Simulation summary

Within CCSD(T)//ωB97X-D3(BJ), the reaction Si(O)H(OH)(g) + e⁻ → Si(O)H⁻(g) + OH(g) (remark: not checked against measurements) is found to have a thermochemical threshold at 0 K of 3.41 eV.

Within r2SCAN-D4//ωB97X-D3(BJ), electron-impact ion-pair formation from gas-phase Hf(O)H₂ giving HfH₂⁺ and O⁻ (remark: not checked against measurements) is found to have a thermochemical threshold at 0 K of 13.60 eV.

Within r2SCAN-D4//ωB97X-D3(BJ), the gas-phase dissociative ionization e⁻ + ZnEt(NMe2) → ZnEt + NMe2⁺ + 2 e⁻ (remark: not checked against measurements; a ground state's spin is unsure; the ion is taken intact, though it has a lower isomer) is found to have a thermochemical threshold at 0 K of 11.29 eV.

Within PBE0-D3(BJ)//ωB97X-D3(BJ), electron-impact ion-pair formation from gas-phase OsS₂ giving OsS⁺ and S⁻ (remark: not checked against measurements; a ground state's spin is unsure) is found to have a thermochemical threshold at 0 K of 11.05 eV.

Within r2SCAN-D4//ωB97X-D3(BJ), the dissociative attachment process e + AlCl₂(NiPr₂) → Cl + AlCl(NiPr₂)⁻ in the gas phase (remark: not checked against measurements) is found to have a thermochemical threshold at 0 K of 3.47 eV.

the gas-phase dissociative electron attachment e⁻ + GaMe2(CH2tBu) → GaMe(CH2tBu)⁻ + CH3 was studied in ωB97M-V//ωB97X-D3(BJ) (remark: not checked against measurements), where its thermochemical threshold at 0 K equals 2.13 eV.

Within PBE0-D3(BJ)//ωB97X-D3(BJ), dissociative electron capture by gaseous SiHFBrI to give SiFBrI + H⁻ (remark: not checked against measurements) is found to have a thermochemical threshold at 0 K of 3.01 eV.

the reaction GeCl₃(OAc)(g) + e⁻ → GeCl₃⁺(g) + OAc(g) + 2e⁻ was studied in r2SCAN-D4//ωB97X-D3(BJ) (remark: not checked against measurements), where its thermochemical threshold at 0 K equals 11.91 eV.

the gas-phase dissociative ionization e⁻ + TiEtCl2 → TiCl2 + C2H5⁺ + 2 e⁻ was studied in B2GP-PLYP-D3(BJ)//ωB97X-D3(BJ) (remark: not checked against measurements), where its thermochemical threshold at 0 K equals 10.41 eV.

the gas-phase dissociative electron attachment e⁻ + RhH(chd) → RhH⁻ + chd (chd: 1,3-cyclohexadiene) was studied in PBE0-D3(BJ)//ωB97X-D3(BJ) (remark: not checked against measurements), where its thermochemical threshold at 0 K equals 1.27 eV.

the gas-phase dissociative electron attachment e⁻ + GeH2(iPr) → GeH(iPr) + H⁻ was studied in r2SCAN-D4//ωB97X-D3(BJ) (remark: not checked against measurements), where its thermochemical threshold at 0 K equals 1.88 eV.

the gas-phase ion-pair formation e⁻ + SiF3(dmae) → SiF2(dmae)⁺ + F⁻ + e⁻ (dmae: 2-dimethylaminoethoxo) was studied in B2GP-PLYP-D3(BJ)//ωB97X-D3(BJ) (remark: not checked against measurements), where its thermochemical threshold at 0 K equals 8.16 eV.

Within B2GP-PLYP-D3(BJ)//ωB97X-D3(BJ), the gas-phase dissociative ionization e⁻ + Zn(OH)(Me-amd) → Zn(OH)⁺ + Me-amd + 2 e⁻ (Me-amd: N,N'-dimethylacetamidinato) (remark: not checked against measurements) is found to have a thermochemical threshold at 0 K of 12.41 eV.

Within PBE0-D3(BJ)//ωB97X-D3(BJ), the dissociative attachment process e + C₃F₆ → F + CF₂CFCF₂⁻ in the gas phase (parent molecule: hexafluoropropene) (remark: not checked against measurements) is found to have a thermochemical threshold at 0 K of 3.64 eV.

Within r2SCAN-D4//ωB97X-D3(BJ), the gas-phase dissociative electron attachment e⁻ + Cu(acac)(CO) → Cu(CO) + acac⁻ (acac: acetylacetonato) (remark: not checked against measurements) is found to have a thermochemical threshold at 0 K of 1.89 eV.

Within r2SCAN-D4//ωB97X-D3(BJ), the gas-phase dissociative electron attachment e⁻ + Ga(C5Me5) → Ga + C5Me5⁻ (remark: not checked against measurements) is found to have a thermochemical threshold at 0 K of 2.12 eV.

the gas-phase EI fragmentation As(CF₃) + e⁻ → [CF₃]⁺ + As + 2e⁻ was studied in B2GP-PLYP-D3(BJ)//ωB97X-D3(BJ) (remark: not checked against measurements), where its thermochemical threshold at 0 K equals 11.33 eV.

Within r2SCAN-D4//ωB97X-D3(BJ), the AsBr₃⁺ + O + 2e⁻ channel in electron ionization of gaseous AsOBr₃ (remark: not checked against measurements) is found to have a thermochemical threshold at 0 K of 12.71 eV.

Within CCSD(T)//ωB97X-D3(BJ), the gas-phase dissociative electron attachment e⁻ + Sc(NH2)3 → Sc(NH2)2⁻ + NH2 (remark: not checked against measurements) is found to have a thermochemical threshold at 0 K of 3.62 eV.

Within CCSD(T)//ωB97X-D3(BJ), the gas-phase ion-pair formation e⁻ + NHCl → NCl⁺ + H⁻ + e⁻ (remark: not checked against measurements) is found to have a thermochemical threshold at 0 K of 13.33 eV.

Within B2GP-PLYP-D3(BJ)//ωB97X-D3(BJ), the V(NH₂)₃⁺ + O + 2e⁻ channel in electron ionization of gaseous VO(NH₂)₃ (remark: not checked against measurements) is found to have a thermochemical threshold at 0 K of 13.74 eV.

the appearance of Br⁺ from gaseous CoCl₂Br under electron impact (co-products: CoCl₂ + 2 e⁻) was studied in B2GP-PLYP-D3(BJ)//ωB97X-D3(BJ) (remark: not checked against measurements), where its thermochemical threshold at 0 K equals 12.83 eV.

Within r2SCAN-D4//ωB97X-D3(BJ), the gas-phase dissociative ionization e⁻ + BH2Ph → BHPh + H⁺ + 2 e⁻ (remark: not checked against measurements) is found to have a thermochemical threshold at 0 K of 17.90 eV.

the gas-phase dissociative electron attachment e⁻ + Hf(OH)2 → Hf(OH) + OH⁻ was studied in r2SCAN-D4//ωB97X-D3(BJ) (remark: not checked against measurements), where its thermochemical threshold at 0 K equals 3.75 eV.